PBEsol ΔSCF on r2SCAN+rVV10 geometries predicts that an O atom (bonded to C) of intact adsorbed CO on a-HfO2 functionalized with OH at 6.7 groups/nm² (adsorbate coverage of 0.84 per nm²) (remark: not checked against measurements; one small patch, and a learned potential made the glass; less sure, as electrons probably drifted into a level that the hole pulls down) has a core-level O 1s binding-energy shift (relative to O bonded to C in gaseous CO) of -2.93 eV.

r2SCAN meta-GGA gives a Ga atom (bonded to 5 O; to 4 O without the defect; 3.34 Å from the defect) at an O vacancy holding one H (charge -1; as H on metal; the missing O was bonded to 3 Ga; nearest metals Ga at 1.6 Å, Ga at 1.6 Å, Ga at 2.1 Å, Ga at 3.3 Å and Ga at 3.4 Å) in amorphous form of Ga2O3 (remark: such values missed their lab check; a learned potential made the glass; metals trap two of the electrons, and in HSE06 such forms are almost never as stable as charge +1) a quadrupole coupling C_Q of ⁷¹Ga of 11.0 MHz and a field-gradient asymmetry η of 0.58.